Relaxed structures from a DFT study of these cases:
- bulk tetragonal (P4mm) PbZr0.5Ti0.5O3; ordered alloy, stress-free
- bulk rock-salt TiN; stress-free
- a shorted capacitor of tetragonal (P4mm) PbZr0.5Ti0.5O3 (001) between TiN(001) electrodes; 17 cation planes thick, ending in PbO, ordered alloy, rock-salt TiN strained to fit the film, abrupt single-domain model

They can include metastable forms, forms that only their symmetry keeps from distorting, and reference structures, such as a clean host or a free molecule. Many lattices were held, and may come from another functional. Learned potentials proposed many of the starting structures, and made any amorphous part.

A periodic stack of film and electrode (20 N, 50 O, 18 Pb, 28 Ti and 8 Zr atoms), relaxed in r2SCAN+rVV10 with its third lattice vector free:
124
Lattice="5.6398 0 0 0 5.6398 0 2.8199 2.8199 48.5125" pbc="T T T"
O 1.367 1.452 1.49
O 4.272 1.452 1.49
O 1.367 4.187 1.49
O 4.272 4.187 1.49
Ti 5.64 2.82 1.89
Zr 2.82 5.64 1.861
O 5.64 2.82 3.638
O 2.82 5.64 3.815
Pb 2.82 2.82 4.238
Pb 5.64 5.64 4.238
O 1.362 1.458 5.769
O 4.278 1.458 5.769
O 1.362 4.181 5.769
O 4.278 4.181 5.769
Zr 2.82 5.64 6.129
Ti 5.64 2.82 6.168
O 5.64 2.82 7.912
O 2.82 5.64 8.097
Pb 2.82 2.82 8.518
Pb 5.64 5.64 8.518
O 1.362 1.458 10.049
O 4.278 1.458 10.049
O 1.362 4.181 10.049
O 4.278 4.181 10.049
Zr 2.82 5.64 10.405
Ti 5.64 2.82 10.45
O 5.64 2.82 12.193
O 2.82 5.64 12.375
Pb 2.82 2.82 12.798
Pb 5.64 5.64 12.798
O 1.362 1.458 14.328
O 4.278 1.458 14.328
O 1.362 4.181 14.328
O 4.278 4.181 14.328
Ti 5.64 2.82 14.731
Zr 2.82 5.64 14.684
O 5.64 2.82 16.474
O 2.82 5.64 16.655
Pb 2.82 2.82 17.078
Pb 5.64 5.64 17.078
O 1.362 1.458 18.609
O 4.278 1.458 18.609
O 1.362 4.181 18.609
O 4.278 4.181 18.609
Ti 5.64 2.82 19.011
Zr 2.82 5.64 18.964
O 5.64 2.82 20.754
O 2.82 5.64 20.935
Pb 2.82 2.82 21.359
Pb 5.64 5.64 21.359
O 1.362 1.458 22.89
O 4.278 1.458 22.89
O 1.362 4.181 22.89
O 4.278 4.181 22.89
Zr 2.82 5.64 23.245
Ti 5.64 2.82 23.293
O 5.64 2.82 25.037
O 2.82 5.64 25.216
Pb 2.82 2.82 25.638
Pb 5.64 5.64 25.638
O 4.278 4.181 27.169
O 7.001 4.181 27.169
O 4.278 7.098 27.169
O 7.001 7.098 27.169
Zr 2.82 5.64 27.53
Ti 5.64 2.82 27.569
O 5.64 2.82 29.313
O 2.82 5.64 29.501
Pb 2.82 2.82 29.894
Pb 5.64 5.64 29.894
O 4.282 4.178 31.416
O 6.998 4.178 31.416
O 4.282 7.102 31.416
O 6.998 7.102 31.416
Ti 5.64 2.82 31.824
Zr 2.82 5.64 31.827
O 5.64 2.82 33.623
O 2.82 5.64 33.831
Pb 2.82 2.82 33.991
Pb 5.64 5.64 33.991
N 4.231 4.229 36.752
N 7.049 4.229 36.752
N 4.231 7.051 36.752
N 7.049 7.051 36.752
Ti 2.82 2.82 36.895
Ti 5.64 2.82 36.92
Ti 2.82 5.64 36.881
Ti 5.64 5.64 36.895
N 2.82 5.64 38.945
N 2.82 2.82 39.019
N 5.64 2.82 38.956
Ti 4.228 4.231 38.983
Ti 7.051 4.231 38.983
N 5.64 5.64 39.019
Ti 4.228 7.048 38.983
Ti 7.051 7.048 38.983
Ti 5.64 2.82 41.082
Ti 2.82 5.64 41.081
N 4.23 4.23 41.169
N 7.05 4.23 41.169
N 4.23 7.049 41.169
N 7.05 7.049 41.169
Ti 2.82 2.82 41.253
Ti 5.64 5.64 41.253
N 2.82 2.82 43.347
N 5.64 2.82 43.258
N 2.82 5.64 43.262
N 5.64 5.64 43.347
Ti 4.23 4.23 43.385
Ti 7.05 4.23 43.385
Ti 4.23 7.05 43.385
Ti 7.05 7.05 43.385
Ti 2.82 2.82 45.349
Ti 5.64 5.64 45.349
N 4.234 4.226 45.563
N 7.046 4.226 45.563
N 4.234 7.053 45.563
N 7.046 7.053 45.563
Ti 2.82 5.64 46.135
Ti 5.64 2.82 46.153
O 5.64 2.82 47.948
O 2.82 5.64 47.892
Pb 2.82 2.82 48.499
Pb 5.64 5.64 48.499
